* rutile GeO2 (P42/mnm), N on O's site next to N on O's site, charge -1, spin 1/2, about C1 symmetry, nucleus: O with 3 Ge at 1.86 to 2.00 Å, 2.68 Å from the atom with the most spin: r2SCAN on HSE06 geometries quadrupole coupling eQVzz/h of ¹⁷O 7.70 MHz, net spin on the atom (in its Voronoi cell) 0.014 electrons
* α-alumina, silicon–carbon defect pair (Si_Al–C_Al), charge -1, spin 1/2, about C1 symmetry, nucleus: O with 1 Si at 1.63 Å and 2 Al at 1.84 to 1.85 Å, 2.48 Å from the atom with the most spin: r2SCAN on HSE06 geometries quadrupole coupling eQVzz/h of ¹⁷O 4.49 MHz, net spin on the atom (in its Voronoi cell) 0.020 electrons
* monoclinic zirconia, silicon–nitrogen defect pair (Si_Zr–N_O), charge +2, spin 1/2, on the O site with 3 Zr at a mean 2.09 Å, about C1 symmetry, nucleus: O with 3 Zr at 2.05 to 2.15 Å, 2.69 Å from the atom with the most spin: DD-PBE0 on HSE06 geometries (remark: the sign means little, as η is near 1) quadrupole coupling eQVzz/h of ¹⁷O 0.85 MHz
* monoclinic HfO2 (P21/c), Ba on Hf's site next to Ta on Hf's site, charge -2, spin 1/2, about C1 symmetry, nucleus: O with 1 Hf at 1.99 Å, 1 Ta at 1.99 Å and 1 Ba at 2.55 Å, 1.99 Å from the atom with the most spin: r2SCAN on HSE06 geometries quadrupole coupling eQVzz/h of ¹⁷O -2.05 MHz, net spin on the atom (in its Voronoi cell) 0.040 electrons
* wurtzite zinc oxide (#186), substitutional osmium impurity at the zinc site (Os_Zn), charge +3, spin 1/2, about Cs symmetry, nucleus: O with 1 Os at 1.79 Å and 2 Zn at 2.16 Å, 1.79 Å from the atom with the most spin: r2SCAN on HSE06 geometries quadrupole coupling eQVzz/h of ¹⁷O 4.22 MHz, net spin on the atom (in its Voronoi cell) 0.142 electrons
* zircon-type ZrSiO4, hydrogen–vacancy defect pair (H_i–Vac_O), charge -2, spin 1/2, about C1 symmetry, nucleus: O with 1 Si at 1.72 Å and 2 Zr at 2.11 to 2.23 Å, 3.81 Å from the atom with the most spin: HSE06 hybrid DFT (remark: the sign means little, as η is near 1) quadrupole coupling eQVzz/h of ¹⁷O -2.73 MHz, field-gradient asymmetry η 0.97
* ordered Hf0.5Zr0.5O2 (#7), scandium–lanthanum defect pair (Sc_Hf–La_Zr), polar orthorhombic phase, Hf and Zr in alternate (001) planes, charge -1, spin 1/2, about C1 symmetry, nucleus: O with 1 Zr at 2.11 Å, 2 Hf at 2.13 to 2.25 Å and 1 La at 2.46 Å, 4.68 Å from the atom with the most spin: r2SCAN on HSE06 geometries (remark: this charge is never the stable one) quadrupole coupling eQVzz/h of ¹⁷O -1.51 MHz, net spin on the atom (in its Voronoi cell) 0.020 electrons
* cubic magnesium oxide (#225), nitrogen–nitrogen defect pair (N_O–N_O), charge +3, spin 1/2, about C2v symmetry, nucleus: O with 6 Mg at 1.91 to 2.18 Å, 3.03 Å from the atom with the most spin, mean of 2 alike: r2SCAN on HSE06 geometries quadrupole coupling eQVzz/h of ¹⁷O -0.64 MHz, net spin on the atom (in its Voronoi cell) 0.005 electrons